Simulation summary

CHCC(C)CC(ads) → CCCC(ads) + CHC(ads) on Ru(10-11); optB88-vdW//rev-vdW-DF2 (remark: the same calculation in rev-vdW-DF2 missed its lab check); barrier height from the adsorbed reactant to the transition state: 0.98 eV